Relaxed structures from a DFT study of these cases:
- H2 adsorbed on a full inhibitor layer of 1,3-dimethylimidazol-2-ylidene (bound by IMe → C5H7N2* + ½ H2; 3.4 per nm²) on bare TiN(100)
- the reaction C5H7N2* + H2 → IMe + H* at a full inhibitor layer of 1,3-dimethylimidazol-2-ylidene (bound by IMe → C5H7N2* + ½ H2; 3.4 per nm²) on bare TiN(100)

They can include metastable forms and reference structures, such as a clean host or a free molecule. Learned potentials proposed many of the starting structures, and made any amorphous part.

A slab (C30H42N92Ti80), relaxed in r2SCAN+rVV10 with the first 80 atoms held:
244
Lattice="13.3585 0 0 0 13.3585 0 0 0 27.5" pbc="T T F"
N 0 0 6
N 6.679 0 6
Ti 4.676 0.668 6
Ti 11.355 0.668 6
N 2.672 1.336 6
N 9.351 1.336 6
Ti 0.668 2.004 6
Ti 7.347 2.004 6
N 5.343 2.672 6
N 12.023 2.672 6
Ti 3.34 3.34 6
Ti 10.019 3.34 6
N 1.336 4.008 6
N 8.015 4.008 6
Ti 6.011 4.676 6
Ti 12.691 4.676 6
N 4.008 5.343 6
N 10.687 5.343 6
Ti 2.004 6.011 6
Ti 8.683 6.011 6
N 0 6.679 6
N 6.679 6.679 6
Ti 4.676 7.347 6
Ti 11.355 7.347 6
N 2.672 8.015 6
N 9.351 8.015 6
Ti 0.668 8.683 6
Ti 7.347 8.683 6
N 5.343 9.351 6
N 12.023 9.351 6
Ti 3.34 10.019 6
Ti 10.019 10.019 6
N 1.336 10.687 6
N 8.015 10.687 6
Ti 6.011 11.355 6
Ti 12.691 11.355 6
N 4.008 12.023 6
N 10.687 12.023 6
Ti 2.004 12.691 6
Ti 8.683 12.691 6
Ti 0 0 8.112
Ti 6.679 0 8.112
N 4.676 0.668 8.112
N 11.355 0.668 8.112
Ti 2.672 1.336 8.112
Ti 9.351 1.336 8.112
N 0.668 2.004 8.112
N 7.347 2.004 8.112
Ti 5.343 2.672 8.112
Ti 12.023 2.672 8.112
N 3.34 3.34 8.112
N 10.019 3.34 8.112
Ti 1.336 4.008 8.112
Ti 8.015 4.008 8.112
N 6.011 4.676 8.112
N 12.691 4.676 8.112
Ti 4.008 5.343 8.112
Ti 10.687 5.343 8.112
N 2.004 6.011 8.112
N 8.683 6.011 8.112
Ti 0 6.679 8.112
Ti 6.679 6.679 8.112
N 4.676 7.347 8.112
N 11.355 7.347 8.112
Ti 2.672 8.015 8.112
Ti 9.351 8.015 8.112
N 0.668 8.683 8.112
N 7.347 8.683 8.112
Ti 5.343 9.351 8.112
Ti 12.023 9.351 8.112
N 3.34 10.019 8.112
N 10.019 10.019 8.112
Ti 1.336 10.687 8.112
Ti 8.015 10.687 8.112
N 6.011 11.355 8.112
N 12.691 11.355 8.112
Ti 4.008 12.023 8.112
Ti 10.687 12.023 8.112
N 2.004 12.691 8.112
N 8.683 12.691 8.112
Ti 4.699 0.648 10.237
Ti 11.379 0.653 10.246
N 2.669 1.331 10.245
N 9.347 1.334 10.234
Ti 7.307 1.996 10.231
N 5.332 2.668 10.246
N 12.021 2.664 10.235
Ti 10.047 3.333 10.224
Ti 3.35 3.356 10.243
N 1.34 3.998 10.244
N 8.01 4.004 10.234
Ti 12.709 4.645 10.213
Ti 5.98 4.677 10.249
N 4.007 5.345 10.244
N 10.683 5.345 10.235
Ti 2.021 5.973 10.231
Ti 8.643 6.024 10.229
N 0.009 6.682 10.231
N 6.675 6.682 10.24
Ti 4.701 7.333 10.249
Ti 11.353 7.344 10.214
N 2.68 8.014 10.24
N 9.346 8.025 10.235
Ti 0.683 8.721 10.224
Ti 7.328 8.7 10.245
N 5.344 9.349 10.245
N 12.022 9.358 10.229
Ti 3.366 10.044 10.235
Ti 10.012 10.054 10.232
N 1.343 10.689 10.243
N 8.013 10.688 10.236
Ti 12.699 11.377 10.246
N 4.008 12.026 10.242
N 10.69 12.031 10.237
Ti 8.672 12.678 10.237
N 0.007 0.005 10.256
Ti 0.641 2.014 10.255
Ti 6.018 11.36 10.252
Ti 1.987 12.661 10.251
N 6.685 13.354 10.25
Ti 2.67 1.331 12.22
Ti 9.349 1.344 12.212
Ti 8.018 4.016 12.215
Ti 10.682 5.356 12.213
Ti 13.357 6.684 12.204
Ti 2.665 8.01 12.215
Ti 9.362 8.015 12.219
Ti 12.03 9.343 12.211
N 3.315 3.319 12.334
N 12.675 4.706 12.301
N 4.655 7.343 12.342
N 7.368 8.689 12.343
N 3.351 9.998 12.327
N 12.694 11.336 12.35
N 6.011 11.352 12.342
N 8.703 12.711 12.314
Ti 13.345 0.004 12.414
N 4.671 0.66 12.352
N 11.337 0.682 12.35
N 0.676 2.001 12.37
N 7.358 2.017 12.373
Ti 5.347 2.672 12.417
Ti 12.013 2.686 12.37
N 10.002 3.355 12.366
Ti 1.306 4.006 12.417
N 6.025 4.666 12.352
Ti 3.998 5.324 12.385
N 1.99 6.025 12.357
N 8.694 6.012 12.385
Ti 6.683 6.685 12.376
N 11.36 7.349 12.397
N 0.668 8.669 12.375
Ti 5.349 9.33 12.42
N 10.036 10.005 12.356
Ti 1.348 10.685 12.383
Ti 8.037 10.697 12.362
Ti 4.009 12.008 12.412
Ti 10.707 12.028 12.403
N 2.005 12.706 12.352
Ti 6.684 13.354 12.428
H 10.192 1.17 14.63
C 5.076 2.712 14.633
C 12.131 2.976 14.59
C 0.975 4.199 14.619
C 4.042 5.02 14.626
C 6.552 6.916 14.609
H 3.414 7.568 14.591
H 8.551 8.263 14.633
C 5.394 9.158 14.632
C 1.677 10.709 14.617
C 8.007 10.946 14.581
C 3.862 11.966 14.612
C 10.822 12.048 14.611
C 6.948 13.24 14.64
H 1.719 1.546 14.657
H 7.158 4.273 14.666
H 12.489 9.994 14.679
C 13.04 13.264 14.682
H 0.945 5.279 14.807
H 7.628 0.699 14.916
H 4.415 1.865 14.858
H 3.795 13.015 14.914
H 9.2 2.605 15.017
H 10.138 9.012 14.981
H 4.389 9.263 15.047
H 5.957 10.017 14.995
H 10.765 11.019 14.975
H 4.785 11.58 15.046
H 9.931 12.54 15.014
H 8.727 5.037 15.083
H 13.194 8.421 15.143
H 6.002 0.084 15.151
H 6.01 2.506 15.17
N 13.115 3.654 15.23
H 1.818 3.813 15.199
N 2.76 11.236 15.244
N 7.502 12.019 15.244
N 4.47 3.896 15.259
H 1.867 7.006 15.291
N 6.002 7.976 15.255
N 11.971 12.666 15.274
C 10.002 1.952 15.367
C 7.699 4.861 15.412
C 9.123 8.854 15.352
C 13.052 9.461 15.446
C 2.944 7.096 15.452
N 11.231 2.688 15.573
N 3.555 5.799 15.636
N 7.002 6.112 15.615
N 0.955 10.141 15.627
N 8.45 10.118 15.57
N 0.409 0.371 15.74
C 1.637 1.127 15.66
H 2.495 0.497 15.888
H 9.705 1.47 16.299
H 7.705 4.302 16.348
H 3.133 7.72 16.326
H 9.154 8.304 16.292
H 1.598 1.957 16.366
H 12.485 9.502 16.377
C 12.825 3.795 16.573
C 4.232 3.972 16.618
C 6.112 7.832 16.623
C 2.715 10.988 16.602
C 7.628 11.854 16.609
C 12.044 12.751 16.651
C 11.635 3.184 16.793
C 1.576 10.296 16.848
C 8.229 10.656 16.818
C 13.18 0.065 16.946
C 3.652 5.173 16.857
C 6.744 6.656 16.855
H 0.14 4.301 17.243
H 4.508 3.171 17.282
H 5.731 8.58 17.297
H 3.495 11.332 17.26
H 11.271 12.338 17.277
H 7.274 12.6 17.3
H 11.063 3.037 17.693
H 8.497 10.139 17.724
H 3.329 5.642 17.772
H 7.005 6.151 17.77
H 1.148 9.924 17.764
H 0.256 0.36 17.885

A slab (C30H44N92Ti80), relaxed in r2SCAN+rVV10 with the first 80 atoms held:
246
Lattice="13.3585 0 0 0 13.3585 0 0 0 27.5" pbc="T T F"
N 0 0 6
N 6.679 0 6
Ti 4.676 0.668 6
Ti 11.355 0.668 6
N 2.672 1.336 6
N 9.351 1.336 6
Ti 0.668 2.004 6
Ti 7.347 2.004 6
N 5.343 2.672 6
N 12.023 2.672 6
Ti 3.34 3.34 6
Ti 10.019 3.34 6
N 1.336 4.008 6
N 8.015 4.008 6
Ti 6.011 4.676 6
Ti 12.691 4.676 6
N 4.008 5.343 6
N 10.687 5.343 6
Ti 2.004 6.011 6
Ti 8.683 6.011 6
N 0 6.679 6
N 6.679 6.679 6
Ti 4.676 7.347 6
Ti 11.355 7.347 6
N 2.672 8.015 6
N 9.351 8.015 6
Ti 0.668 8.683 6
Ti 7.347 8.683 6
N 5.343 9.351 6
N 12.023 9.351 6
Ti 3.34 10.019 6
Ti 10.019 10.019 6
N 1.336 10.687 6
N 8.015 10.687 6
Ti 6.011 11.355 6
Ti 12.691 11.355 6
N 4.008 12.023 6
N 10.687 12.023 6
Ti 2.004 12.691 6
Ti 8.683 12.691 6
Ti 0 0 8.112
Ti 6.679 0 8.112
N 4.676 0.668 8.112
N 11.355 0.668 8.112
Ti 2.672 1.336 8.112
Ti 9.351 1.336 8.112
N 0.668 2.004 8.112
N 7.347 2.004 8.112
Ti 5.343 2.672 8.112
Ti 12.023 2.672 8.112
N 3.34 3.34 8.112
N 10.019 3.34 8.112
Ti 1.336 4.008 8.112
Ti 8.015 4.008 8.112
N 6.011 4.676 8.112
N 12.691 4.676 8.112
Ti 4.008 5.343 8.112
Ti 10.687 5.343 8.112
N 2.004 6.011 8.112
N 8.683 6.011 8.112
Ti 0 6.679 8.112
Ti 6.679 6.679 8.112
N 4.676 7.347 8.112
N 11.355 7.347 8.112
Ti 2.672 8.015 8.112
Ti 9.351 8.015 8.112
N 0.668 8.683 8.112
N 7.347 8.683 8.112
Ti 5.343 9.351 8.112
Ti 12.023 9.351 8.112
N 3.34 10.019 8.112
N 10.019 10.019 8.112
Ti 1.336 10.687 8.112
Ti 8.015 10.687 8.112
N 6.011 11.355 8.112
N 12.691 11.355 8.112
Ti 4.008 12.023 8.112
Ti 10.687 12.023 8.112
N 2.004 12.691 8.112
N 8.683 12.691 8.112
Ti 4.699 0.65 10.237
Ti 11.38 0.652 10.245
N 2.669 1.33 10.245
N 9.348 1.335 10.235
Ti 7.308 1.996 10.231
N 5.332 2.668 10.246
N 12.021 2.663 10.234
Ti 10.047 3.334 10.224
Ti 3.351 3.355 10.242
N 1.339 3.997 10.244
N 8.01 4.003 10.235
Ti 12.708 4.644 10.212
Ti 5.98 4.677 10.248
N 4.006 5.345 10.244
N 10.682 5.345 10.235
Ti 2.02 5.973 10.231
Ti 8.642 6.024 10.228
N 0.009 6.682 10.23
N 6.675 6.682 10.239
Ti 4.702 7.333 10.249
Ti 11.352 7.345 10.214
N 2.681 8.013 10.239
N 9.345 8.025 10.236
Ti 0.683 8.722 10.227
Ti 7.328 8.7 10.244
N 5.344 9.349 10.245
N 12.022 9.359 10.23
Ti 3.366 10.043 10.235
Ti 10.011 10.053 10.23
N 1.344 10.688 10.248
N 8.012 10.689 10.235
Ti 12.701 11.377 10.245
N 4.008 12.027 10.24
N 10.69 12.03 10.237
Ti 8.672 12.679 10.237
N 6.685 13.354 10.25
N 0.008 0.004 10.256
Ti 0.642 2.013 10.255
Ti 6.017 11.36 10.251
Ti 1.987 12.659 10.252
Ti 2.67 1.332 12.22
Ti 9.348 1.345 12.213
Ti 8.018 4.017 12.215
Ti 10.681 5.355 12.213
Ti 13.355 6.683 12.202
Ti 2.668 8.007 12.215
Ti 9.362 8.013 12.219
Ti 12.022 9.351 12.21
N 4.672 0.662 12.349
N 3.314 3.319 12.335
N 12.674 4.706 12.3
N 4.654 7.342 12.342
N 7.367 8.69 12.343
N 3.352 9.998 12.326
N 12.696 11.334 12.349
N 6.011 11.352 12.342
N 8.704 12.711 12.315
Ti 13.351 -0.001 12.413
N 11.338 0.682 12.35
N 0.676 2.001 12.368
N 7.358 2.017 12.372
Ti 5.346 2.672 12.419
Ti 12.013 2.683 12.369
N 10.002 3.355 12.366
Ti 1.305 4.006 12.418
N 6.024 4.665 12.352
Ti 3.998 5.321 12.386
N 1.99 6.023 12.356
N 8.694 6.012 12.384
Ti 6.68 6.686 12.375
N 11.358 7.35 12.397
N 0.668 8.666 12.374
Ti 5.351 9.334 12.42
N 10.035 10.005 12.353
Ti 1.35 10.676 12.397
Ti 8.038 10.697 12.363
Ti 4.005 12.009 12.408
Ti 10.706 12.035 12.4
N 2.005 12.703 12.357
Ti 6.684 13.354 12.427
H 10.201 1.127 14.637
C 5.076 2.714 14.635
C 12.128 2.965 14.587
C 0.964 4.202 14.621
C 4.039 5.021 14.625
C 6.548 6.92 14.609
H 3.413 7.571 14.59
H 8.55 8.274 14.621
H 13.182 8.823 14.564
C 5.392 9.164 14.632
C 1.712 10.668 14.646
C 8.01 10.948 14.581
C 3.863 11.993 14.603
C 10.853 12.016 14.605
C 6.954 13.244 14.638
H 1.71 1.573 14.659
H 7.156 4.279 14.664
C 13.055 13.255 14.679
H 0.921 5.283 14.803
H 7.634 0.704 14.908
H 4.418 1.866 14.862
H 10.857 10.958 14.888
H 3.802 13.044 14.898
H 9.205 2.569 14.996
H 10.141 8.996 15.009
H 4.384 9.267 15.042
H 5.952 10.023 15
H 4.79 11.609 15.03
H 8.724 5.038 15.09
H 9.956 12.439 15.064
H 6.01 0.089 15.151
H 6.01 2.511 15.173
N 13.107 3.647 15.23
H 1.808 3.828 15.207
N 7.511 12.024 15.242
N 4.467 3.897 15.259
H 1.861 7.004 15.275
N 5.998 7.981 15.255
N 2.772 11.267 15.255
N 11.992 12.647 15.27
C 10.006 1.921 15.361
C 7.694 4.864 15.414
C 2.936 7.095 15.446
C 9.115 8.851 15.356
C 13.188 9.296 15.547
N 11.23 2.663 15.57
N 3.549 5.8 15.633
N 6.997 6.116 15.616
N 8.454 10.121 15.571
N 0.419 0.372 15.737
C 1.639 1.14 15.657
H 12.312 9.936 15.664
N 1.047 10.064 15.677
H 2.505 0.514 15.87
H 9.7 1.453 16.297
H 7.694 4.302 16.348
H 3.118 7.719 16.322
H 9.12 8.292 16.292
H 13.167 8.518 16.312
H 1.599 1.959 16.375
C 12.817 3.778 16.574
C 4.228 3.975 16.618
C 6.107 7.837 16.623
C 2.755 11.043 16.616
C 7.639 11.862 16.607
C 12.061 12.738 16.647
C 11.632 3.157 16.792
C 8.236 10.663 16.818
C 13.19 0.063 16.943
C 3.646 5.176 16.855
C 6.739 6.66 16.856
C 1.665 10.287 16.888
H 0.129 4.285 17.247
H 4.505 3.176 17.283
H 5.727 8.585 17.297
H 3.529 11.432 17.256
H 11.287 12.328 17.273
H 7.288 12.61 17.298
H 11.062 3 17.692
H 8.504 10.147 17.724
H 3.322 5.645 17.769
H 6.999 6.156 17.771
H 1.276 9.896 17.813
H 0.26 0.367 17.882
H 11.258 9.792 18.054
H 11.167 9.237 18.54

A slab (C30H42N92Ti80), relaxed in r2SCAN+rVV10 with the first 80 atoms held:
244
Lattice="13.3585 0 0 0 13.3585 0 0 0 27.5" pbc="T T F"
N 0 0 6
N 6.679 0 6
Ti 4.676 0.668 6
Ti 11.355 0.668 6
N 2.672 1.336 6
N 9.351 1.336 6
Ti 0.668 2.004 6
Ti 7.347 2.004 6
N 5.343 2.672 6
N 12.023 2.672 6
Ti 3.34 3.34 6
Ti 10.019 3.34 6
N 1.336 4.008 6
N 8.015 4.008 6
Ti 6.011 4.676 6
Ti 12.691 4.676 6
N 4.008 5.343 6
N 10.687 5.343 6
Ti 2.004 6.011 6
Ti 8.683 6.011 6
N 0 6.679 6
N 6.679 6.679 6
Ti 4.676 7.347 6
Ti 11.355 7.347 6
N 2.672 8.015 6
N 9.351 8.015 6
Ti 0.668 8.683 6
Ti 7.347 8.683 6
N 5.343 9.351 6
N 12.023 9.351 6
Ti 3.34 10.019 6
Ti 10.019 10.019 6
N 1.336 10.687 6
N 8.015 10.687 6
Ti 6.011 11.355 6
Ti 12.691 11.355 6
N 4.008 12.023 6
N 10.687 12.023 6
Ti 2.004 12.691 6
Ti 8.683 12.691 6
Ti 0 0 8.112
Ti 6.679 0 8.112
N 4.676 0.668 8.112
N 11.355 0.668 8.112
Ti 2.672 1.336 8.112
Ti 9.351 1.336 8.112
N 0.668 2.004 8.112
N 7.347 2.004 8.112
Ti 5.343 2.672 8.112
Ti 12.023 2.672 8.112
N 3.34 3.34 8.112
N 10.019 3.34 8.112
Ti 1.336 4.008 8.112
Ti 8.015 4.008 8.112
N 6.011 4.676 8.112
N 12.691 4.676 8.112
Ti 4.008 5.343 8.112
Ti 10.687 5.343 8.112
N 2.004 6.011 8.112
N 8.683 6.011 8.112
Ti 0 6.679 8.112
Ti 6.679 6.679 8.112
N 4.676 7.347 8.112
N 11.355 7.347 8.112
Ti 2.672 8.015 8.112
Ti 9.351 8.015 8.112
N 0.668 8.683 8.112
N 7.347 8.683 8.112
Ti 5.343 9.351 8.112
Ti 12.023 9.351 8.112
N 3.34 10.019 8.112
N 10.019 10.019 8.112
Ti 1.336 10.687 8.112
Ti 8.015 10.687 8.112
N 6.011 11.355 8.112
N 12.691 11.355 8.112
Ti 4.008 12.023 8.112
Ti 10.687 12.023 8.112
N 2.004 12.691 8.112
N 8.683 12.691 8.112
Ti 4.698 0.649 10.237
Ti 11.379 0.652 10.246
N 2.669 1.331 10.245
N 9.348 1.335 10.234
Ti 7.307 1.995 10.231
N 5.333 2.668 10.246
N 12.021 2.663 10.235
Ti 10.048 3.334 10.224
Ti 3.351 3.354 10.242
N 1.34 3.998 10.244
N 8.01 4.003 10.235
Ti 12.708 4.645 10.212
Ti 5.98 4.678 10.248
N 4.006 5.345 10.244
N 10.682 5.346 10.235
Ti 2.02 5.973 10.232
Ti 8.642 6.024 10.228
N 0.009 6.682 10.231
N 6.674 6.682 10.239
Ti 4.701 7.333 10.249
Ti 11.353 7.345 10.214
N 2.68 8.013 10.24
N 9.345 8.025 10.236
Ti 0.683 8.722 10.224
Ti 7.328 8.7 10.244
N 5.344 9.349 10.245
N 12.022 9.359 10.229
Ti 3.366 10.043 10.236
Ti 10.012 10.052 10.231
N 1.343 10.688 10.243
N 8.013 10.689 10.236
Ti 12.699 11.377 10.245
N 4.008 12.026 10.242
N 10.689 12.03 10.237
Ti 8.672 12.678 10.238
N 0.007 0.005 10.256
Ti 0.641 2.013 10.256
Ti 6.017 11.36 10.252
Ti 1.987 12.661 10.251
N 6.685 13.354 10.25
Ti 2.671 1.331 12.221
Ti 9.349 1.345 12.212
Ti 8.016 4.016 12.214
Ti 10.682 5.355 12.213
Ti 13.356 6.685 12.203
Ti 2.666 8.009 12.215
Ti 9.362 8.015 12.219
Ti 12.029 9.343 12.21
N 11.337 0.682 12.35
N 3.315 3.319 12.335
N 12.675 4.706 12.3
N 4.654 7.342 12.342
N 7.368 8.69 12.343
N 3.351 9.998 12.327
N 6.011 11.352 12.343
N 8.703 12.711 12.314
Ti 13.345 0.003 12.413
N 4.671 0.661 12.352
N 0.676 2.001 12.369
N 7.358 2.017 12.373
Ti 5.347 2.672 12.418
Ti 12.013 2.686 12.37
N 10.002 3.355 12.367
Ti 1.306 4.006 12.417
N 6.024 4.666 12.353
Ti 3.999 5.322 12.387
N 1.99 6.025 12.357
N 8.695 6.012 12.384
Ti 6.682 6.685 12.374
N 11.359 7.349 12.397
N 0.668 8.668 12.375
Ti 5.35 9.331 12.42
N 10.036 10.004 12.356
Ti 1.347 10.684 12.383
Ti 8.037 10.698 12.363
N 12.694 11.336 12.35
Ti 4.008 12.007 12.412
Ti 10.707 12.027 12.403
N 2.005 12.705 12.353
Ti 6.684 13.355 12.428
H 10.191 1.168 14.629
C 5.075 2.711 14.634
C 12.13 2.975 14.59
C 0.972 4.201 14.62
C 4.042 5.02 14.627
C 6.552 6.917 14.609
H 3.417 7.57 14.593
H 8.552 8.267 14.629
C 5.394 9.159 14.631
C 1.677 10.71 14.617
C 8.006 10.947 14.582
C 3.864 11.963 14.612
C 10.823 12.047 14.612
C 6.947 13.241 14.64
H 1.705 1.569 14.656
H 7.143 4.251 14.705
H 12.493 9.992 14.672
C 13.039 13.265 14.68
H 0.936 5.282 14.802
H 7.624 0.701 14.918
H 4.412 1.865 14.858
H 3.8 13.012 14.916
H 9.201 2.603 15.019
H 8.715 5.047 15.033
H 10.138 9.011 14.99
H 4.389 9.266 15.046
H 5.96 10.016 14.992
H 10.767 11.018 14.976
H 4.786 11.575 15.045
H 9.932 12.538 15.013
H 5.999 0.083 15.148
H 6.007 2.503 15.175
N 13.114 3.652 15.231
H 1.816 3.824 15.205
H 13.191 8.421 15.155
N 2.761 11.236 15.245
N 7.502 12.02 15.244
N 4.47 3.895 15.26
H 1.868 7.002 15.283
N 5.999 7.976 15.255
N 11.973 12.665 15.274
C 10.003 1.949 15.367
C 7.705 4.865 15.412
C 9.121 8.855 15.354
C 13.05 9.464 15.447
C 2.943 7.095 15.451
N 11.232 2.682 15.574
N 3.556 5.8 15.636
N 7.003 6.114 15.615
N 0.955 10.143 15.628
N 8.449 10.119 15.571
N 0.409 0.375 15.736
C 1.636 1.132 15.652
H 2.497 0.497 15.857
H 9.706 1.465 16.298
H 3.125 7.718 16.327
H 9.144 8.301 16.292
H 1.608 1.948 16.373
H 7.76 4.331 16.361
H 12.48 9.517 16.375
C 12.827 3.786 16.576
C 4.235 3.974 16.619
C 6.108 7.831 16.623
C 2.715 10.989 16.602
C 7.626 11.856 16.609
C 12.048 12.751 16.65
C 11.638 3.174 16.795
C 1.576 10.298 16.849
C 8.227 10.658 16.819
C 13.183 0.067 16.943
C 3.655 5.175 16.858
C 6.743 6.656 16.855
H 0.143 4.291 17.247
H 4.513 3.174 17.284
H 5.727 8.58 17.297
H 3.494 11.332 17.261
H 11.276 12.338 17.278
H 7.272 12.601 17.3
H 11.067 3.022 17.696
H 8.494 10.141 17.725
H 3.333 5.644 17.772
H 7.005 6.152 17.77
H 1.147 9.927 17.764
H 0.26 0.365 17.882

A slab (C25H36N90Ti80), relaxed in r2SCAN+rVV10 with the first 80 atoms held:
231
Lattice="13.3585 0 0 0 13.3585 0 0 0 27.5" pbc="T T F"
N 0 0 6
N 6.679 0 6
Ti 4.676 0.668 6
Ti 11.355 0.668 6
N 2.672 1.336 6
N 9.351 1.336 6
Ti 0.668 2.004 6
Ti 7.347 2.004 6
N 5.343 2.672 6
N 12.023 2.672 6
Ti 3.34 3.34 6
Ti 10.019 3.34 6
N 1.336 4.008 6
N 8.015 4.008 6
Ti 6.011 4.676 6
Ti 12.691 4.676 6
N 4.008 5.343 6
N 10.687 5.343 6
Ti 2.004 6.011 6
Ti 8.683 6.011 6
N 0 6.679 6
N 6.679 6.679 6
Ti 4.676 7.347 6
Ti 11.355 7.347 6
N 2.672 8.015 6
N 9.351 8.015 6
Ti 0.668 8.683 6
Ti 7.347 8.683 6
N 5.343 9.351 6
N 12.023 9.351 6
Ti 3.34 10.019 6
Ti 10.019 10.019 6
N 1.336 10.687 6
N 8.015 10.687 6
Ti 6.011 11.355 6
Ti 12.691 11.355 6
N 4.008 12.023 6
N 10.687 12.023 6
Ti 2.004 12.691 6
Ti 8.683 12.691 6
Ti 0 0 8.112
Ti 6.679 0 8.112
N 4.676 0.668 8.112
N 11.355 0.668 8.112
Ti 2.672 1.336 8.112
Ti 9.351 1.336 8.112
N 0.668 2.004 8.112
N 7.347 2.004 8.112
Ti 5.343 2.672 8.112
Ti 12.023 2.672 8.112
N 3.34 3.34 8.112
N 10.019 3.34 8.112
Ti 1.336 4.008 8.112
Ti 8.015 4.008 8.112
N 6.011 4.676 8.112
N 12.691 4.676 8.112
Ti 4.008 5.343 8.112
Ti 10.687 5.343 8.112
N 2.004 6.011 8.112
N 8.683 6.011 8.112
Ti 0 6.679 8.112
Ti 6.679 6.679 8.112
N 4.676 7.347 8.112
N 11.355 7.347 8.112
Ti 2.672 8.015 8.112
Ti 9.351 8.015 8.112
N 0.668 8.683 8.112
N 7.347 8.683 8.112
Ti 5.343 9.351 8.112
Ti 12.023 9.351 8.112
N 3.34 10.019 8.112
N 10.019 10.019 8.112
Ti 1.336 10.687 8.112
Ti 8.015 10.687 8.112
N 6.011 11.355 8.112
N 12.691 11.355 8.112
Ti 4.008 12.023 8.112
Ti 10.687 12.023 8.112
N 2.004 12.691 8.112
N 8.683 12.691 8.112
Ti 4.694 0.623 10.226
Ti 11.378 0.657 10.25
N 2.671 1.328 10.245
N 9.356 1.332 10.236
Ti 7.345 2.008 10.219
N 5.334 2.669 10.245
N 12.014 2.666 10.243
Ti 3.314 3.346 10.224
Ti 10.016 3.347 10.234
N 1.336 4 10.24
N 8.017 4 10.229
Ti 12.715 4.64 10.22
Ti 6.044 4.69 10.234
N 4.014 5.346 10.243
N 10.684 5.345 10.243
Ti 1.992 5.988 10.215
Ti 8.639 5.998 10.239
N 0 6.685 10.232
Ti 11.351 7.344 10.22
Ti 4.715 7.356 10.23
N 2.681 8.018 10.241
N 9.346 8.019 10.243
Ti 0.681 8.723 10.226
N 5.345 9.35 10.248
N 12.02 9.36 10.232
Ti 3.362 10.053 10.234
Ti 10.01 10.056 10.235
N 1.341 10.693 10.243
N 8.012 10.684 10.242
Ti 6.018 11.345 10.247
Ti 12.696 11.376 10.246
N 4.005 12.024 10.239
N 10.688 12.032 10.239
Ti 8.668 12.675 10.237
N 6.683 13.352 10.24
N 0.003 0.007 10.258
Ti 0.648 2.013 10.255
N 6.682 6.687 10.256
Ti 7.334 8.692 10.254
Ti 1.98 12.671 10.252
Ti 2.673 1.339 12.226
Ti 9.353 1.342 12.219
Ti 5.342 2.669 12.227
Ti 4.006 5.339 12.225
Ti 10.677 5.348 12.224
Ti 13.357 6.687 12.21
Ti 2.667 8.013 12.215
Ti 9.365 8.023 12.227
Ti 12.031 9.346 12.216
N 7.338 1.984 12.307
N 12.68 4.71 12.305
N 4.657 7.321 12.324
N 3.347 10.003 12.315
N 6.002 11.349 12.338
N 2.003 12.712 12.345
N 8.696 12.708 12.317
Ti 6.678 0.004 12.415
Ti 13.338 0.005 12.419
N 4.674 0.679 12.365
N 11.339 0.685 12.352
N 0.681 2.008 12.371
Ti 12.033 2.693 12.384
N 3.346 3.338 12.385
N 10.016 3.345 12.351
Ti 1.33 4.021 12.414
Ti 7.995 3.985 12.398
N 5.992 4.667 12.357
N 2.009 6.03 12.35
N 8.695 6.011 12.393
Ti 6.703 6.676 12.425
N 11.359 7.349 12.399
N 0.67 8.674 12.375
N 7.36 8.69 12.36
Ti 5.339 9.315 12.424
N 10.031 10.006 12.365
Ti 1.349 10.688 12.386
Ti 8.016 10.7 12.38
N 12.692 11.339 12.352
Ti 4.013 12.015 12.405
Ti 10.698 12.022 12.407
H 7.839 3.699 14.125
C 12.196 3.033 14.602
C 1.046 4.261 14.616
C 5.068 8.98 14.593
C 1.679 10.738 14.614
C 7.899 10.974 14.599
C 3.852 12.011 14.597
C 10.792 12.06 14.613
C 6.906 13.298 14.618
H 10.251 1.225 14.68
H 1.682 1.565 14.661
C 6.611 6.971 14.725
H 8.53 8.313 14.666
H 12.491 9.994 14.691
C 13.016 13.267 14.685
H 1.047 5.342 14.812
H 8.766 5.469 14.829
H 3.993 8.856 14.787
H 7.623 0.728 14.881
H 3.762 13.067 14.87
H 9.263 2.685 15.01
H 10.72 11.037 14.992
H 4.782 11.658 15.045
H 9.9 12.57 14.993
H 5.965 0.202 15.113
H 10.069 9.122 15.091
H 5.375 9.885 15.127
N 13.182 3.726 15.232
H 1.9 3.857 15.175
H 13.233 8.435 15.156
N 2.761 11.276 15.236
N 7.39 12.058 15.242
N 5.764 7.885 15.277
N 11.943 12.675 15.276
C 10.057 2.031 15.39
C 9.045 8.921 15.412
C 13.07 9.473 15.455
N 11.295 2.761 15.587
N 0.962 10.176 15.629
N 8.314 10.154 15.605
N 0.381 0.38 15.742
C 1.605 1.141 15.662
C 8.374 5.546 15.838
N 7.173 6.359 15.818
H 2.466 0.514 15.887
H 8.16 4.539 16.191
H 9.755 1.578 16.335
H 1.56 1.966 16.373
H 9.056 8.371 16.352
H 12.509 9.505 16.389
H 9.108 6.021 16.496
C 12.885 3.89 16.571
C 2.72 11.037 16.594
C 7.483 11.904 16.611
C 5.766 7.809 16.652
C 12.01 12.77 16.652
C 11.694 3.281 16.796
C 1.585 10.34 16.847
C 8.07 10.705 16.843
C 13.145 0.084 16.948
C 6.657 6.853 16.997
H 0.192 4.415 17.235
H 5.145 8.457 17.247
H 3.499 11.386 17.25
H 11.232 12.367 17.278
H 7.122 12.66 17.286
H 11.115 3.156 17.695
H 1.165 9.966 17.764
H 8.309 10.19 17.758
H 0.217 0.386 17.887
H 6.983 6.49 17.957
